Computed values

Crystal	Space group	System	Method	Work function [eV]
Tm₃N₂	P3̄m1	(0001)-oriented surface	r²SCAN+D4	4.18
ZrNb₂C₂	Immm	(010)-oriented surface	r2SCAN	3.68
Y₃SnSe₂	C2/c	(131)-oriented surface	r2SCAN	3.21
La₆Sn₃N₂	I4/mmm	(001)-oriented surface	r2SCAN	2.86
SrCu₃Si₂	C2/m	(201)-oriented surface	r2SCAN	3.22
Ca2Eu2In2N	I41/amd	(001) surface	r2SCAN	3.22
TiVAl₂	P4/mmm	(101)-oriented surface	r2SCAN	4.15
Nb2B	I4/mcm	(310) surface	r2SCAN	3.89